{"formula": "amorphous In-Ga-Zn oxide (In:Ga:Zn = 1:3:6)", "case": "O atom (neighbours Ga at 1.83 Å (which has 4 O), Ga at 2.00 Å (4 O), In at 2.22 Å (6 O); 5.35 Å from the defect) at an O vacancy holding one H (charge 0; as H on metal; the missing O was bonded to 1 Ga and 3 Zn; nearest metals Zn at 1.5 Å, Ga at 2.0 Å, Zn at 2.5 Å, Ga at 3.1 Å and Zn at 3.1 Å)", "xc": "DFT (r2SCAN)", "remark": "not checked against measurements; a learned potential made the glass; this form is never the stable one in HSE06", "isotropic ¹⁷O hyperfine coupling [MHz]": -38.7, "principal ¹⁷O hyperfine value (smallest in size) [MHz]": -28.1, "principal ¹⁷O hyperfine value (middle in size) [MHz]": -28.3, "principal ¹⁷O hyperfine value (largest in size) [MHz]": -59.5}
{"formula": "Ti₂AlN", "sg": "P6₃/mmc", "case": "Os hopping between interstitial positions", "xc": "DFT (r2SCAN)", "magnetic moment of Os (in the lowest state) [μB]": 0, "relaxation volume (in the lowest state) [Å³]": 12.2, "shortest Os-Al distance (in the lowest state) [Å]": 2.30, "shortest Os-Ti distance (in the lowest state) [Å]": 2.58}
{"formula": "(101)-oriented alpha-cristobalite SiO₂ with 4.9 Q3 Si-OH surface sites per nm²", "case": "band of the bend of OH bonded to Si (the higher in wavenumber of 2 such; one mode per cell) at the reacting site before the step Ta-O-H* + HfCl4 → Ta-O-HfCl3* + HCl (earlier: TaCl5 binds at O-H and loses Cl as HCl, then H2O replaces the grafted group's Cl with OH, releasing HCl (four times)), cell area 1.6 nm²", "xc": "rev-vdW-DF2", "remark": "not checked against measurements", "infrared intensity (per cell, field normal to the surface) [km/mol]": 33}
{"formula": "2H-aluminum nitride", "case": "Pd(Al), charge -1, spin 1, about Cs symmetry, nucleus: Al with 4 N at 1.84 to 1.90 Å, 3.17 Å from the atom with the most spin, mean of 2 alike", "xc": "r2SCAN on HSE06 geometries", "quadrupole coupling eQVzz/h of ²⁷Al [MHz]": -4.65, "net spin on the atom (in its Voronoi cell) [electrons]": 0.004}
{"formula": "baddeleyite-type hafnia", "case": "Ca(Hf)-Nb(Hf) associate, charge -1, atom: O with 1 Nb at 1.87 Å, 1 Hf at 2.10 Å and 1 Ca at 2.38 Å, 1.9 Å from the defect", "xc": "r2SCAN ΔSCF", "remark": "such values missed their lab check", "core-level O 1s binding-energy shift (relative to the same site in the perfect crystal) [eV]": -0.06, "core-level O 1s binding-energy shift (relative to the mean over O's sites in the perfect crystal) [eV]": -0.30, "initial-state part of the O 1s shift (relative to the same site in the perfect crystal) [eV]": 0.27, "final-state (screening) part of the O 1s shift (relative to the same site in the perfect crystal) [eV]": -0.33}
{"formula": "zinc-blende ZnSe", "case": "Pb(Zn), ground-state configuration in each charge state", "xc": "hybrid DFT (HSE06)", "remark": "not checked against measurements", "relaxation volume (charge +1, Fermi level at the valence band top) [Å³]": 24.5, "relaxation volume (charge +1, Fermi level at the conduction band bottom) [Å³]": 36.1, "slope of the formation energy with tensile biaxial strain in the (001) plane (charge +1, Fermi level at the valence band top) [meV/%]": -81, "slope of the formation energy with tensile strain under uniaxial stress along [110] (charge +1, Fermi level at the valence band top) [meV/%]": -40}
{"formula": "N on O's site near the interface of Al2O3 on GaN(0001)", "case": "1.1 Å into the amorphous Al2O3 from interface 1, the Ga face, (0001), of GaN against Al2O3, at a site bonded to 2 Al + 1 Ga", "xc": "hybrid DFT (HSE06)", "remark": "one site in one model; one charge is only metastable; the glass itself may hold the carrier; includes a wider rearrangement of the stack; its depth differs with its charge; this method missed its lab check; includes rebonding", "mass-weighted displacement ΔQ between the charge states (+1/0) [amu^½ Å]": 8.5}
{"formula": "amorphous InGaZnO_x (In/Ga/Zn molar ratio 1/1/4)", "case": "Zn atom (bonded to 4 O; to 5 O without the defect; 2.52 Å from the defect) at interstitial H (charge -1; as a hydroxyl; nearest metals Zn at 2.5 Å, Zn at 2.5 Å, In at 2.7 Å, Zn at 2.7 Å and Zn at 2.8 Å)", "xc": "DFT (r2SCAN)", "remark": "not checked against measurements; a learned potential made the glass; metals trap two of the electrons, and in HSE06 such forms are almost never as stable as charge +1; includes a lasting rearrangement of the glass; without the cell's charged background, about 0.2 eV higher per unit of positive charge; with the core hole its sign may differ", "initial-state Zn 1s binding-energy shift (relative to its element's mean in the defect-free film) [eV]": 0.05, "initial-state Zn 1s binding-energy shift (relative to the same atom without the defect) [eV]": -0.34}
{"formula": "amorphous-phase GeSe", "case": "one N2 molecule, at the minimum-energy site of one simulation cell, centre 2.87 Å from the closest atom of the guest-free glass, closest contact N···Ge = 3.07 Å", "xc": "r2SCAN on r2SCAN+rVV10 geometries", "remark": "not checked against measurements; a learned potential made the glass", "solution energy (from the free gas, negative if bound) [eV]": 0.50}
{"formula": "amorphous oxide of In and Zn in the atomic ratio 1:1", "case": "O atom (bonded to 2 In and 2 Zn; to 1 In and 2 Zn without the defect; 3.69 Å from the defect) at interstitial H (charge +1; as a hydroxyl; nearest metals In at 2.6 Å, Zn at 2.6 Å, In at 2.6 Å, In at 2.7 Å and In at 3.2 Å)", "xc": "DFT (r2SCAN)", "remark": "such values missed their lab check; a learned potential made the glass", "quadrupole coupling C_Q of ¹⁷O [MHz]": -2.27, "field-gradient asymmetry η": 0.70}
{"formula": "InAs", "case": "substitutional bromine on the arsenic site, charge state +2, free-carrier scattering neglected, defect concentration 1 × 10²⁰ cm⁻³, T = 300 K, RTA", "xc": "PBEsol (partly with r2SCAN force constants) + T-matrix and Boltzmann transport", "remark": "the same calculation in r2SCAN missed its lab check on dopants that give free carriers; the defect's scattering is probably a little low; the host's gap nearly or wholly closes in this functional", "phonon frequency (below which 50% of the heat is carried) [THz]": 0.81, "phonon mean free path (below which 50% of the heat is carried) [nm]": 340}
{"formula": "the gas-phase protolysis BCl(OCH3)2 + CH3OH → B(OCH3)3 + HCl", "xc": "PW6B95-D3(BJ)//ωB97X-D3(BJ)", "remark": "the same calculation in ωB97M-V missed its lab check on activation energies", "activation enthalpy at 298 K (from separated reactants, singlet path) [kJ/mol]": 26.6}
{"formula": "F-43m phase of AlSb with Mg-for-Al substitution at 6.25% of the Al positions (doping level 1.1×10²¹ cm⁻³)", "case": "neutral dopant repeated periodically, cell clamped at the dopant-free r2SCAN+rVV10 lattice, SO coupling ignored", "xc": "LAK on r2SCAN geometries", "remark": "the same calculation in HSE06 missed its lab check", "optical effective mass (undoped host with as many holes in rigid bands) [m_e]": 0.446, "unscreened plasma energy (undoped host with as many holes in rigid bands) [eV]": 1.82}
{"formula": "rutile SnO2", "sg": "P42/mnm", "case": "Ga on Sn's site next to Nb on Sn's site, charge +1, spin 1/2, about Cs symmetry, nucleus: Nb with 6 O at 1.86 to 2.09 Å, part of the defect, 4.81 Å from the atom with the most spin", "xc": "hybrid DFT (HSE06)", "remark": "transition-metal guests' couplings missed their lab check", "principal ⁹³Nb hyperfine value (smallest in size) [MHz]": -0.08, "principal ⁹³Nb hyperfine value (middle in size) [MHz]": -0.15, "principal ⁹³Nb hyperfine value (largest in size) [MHz]": 0.35, "core-polarization part of the isotropic ⁹³Nb hyperfine coupling [MHz]": 0.02}
{"formula": "bare (11-20) face of 4H-SiC", "case": "surface C atom (bonded to 3 Si, and to C of the adsorbate; level with the adsorbate-free surface's top heavy atom) beside reacted acetic acid (split into C2H3O2 (on C and Si) and H (on C)), surface coverage 0.93 nm⁻²", "xc": "r2SCAN on r2SCAN+rVV10 geometries", "remark": "other products may be lower", "Bader charge of C (ground state) [e]": -2.05, "Bader charge of C (with the core hole, counting its charge) [e]": -1.98}
{"formula": "alpha-gallium(III) nitride", "case": "Sn(Ga)-Hᵢ associate, spin-polarized, total moment 0 μB at charge state +2 and 1 μB at charge state +1, not the lowest-energy structure but a metastable one at charge state +2", "xc": "DD-r2SCAN", "remark": "one charge is never the lowest (negative U); the pair isn't bound at some charges; one vibration describes it poorly; from an extrapolated curve; such values missed their lab check", "Huang Rhys factor (charge +1, from the geometry of charge +2)": 32}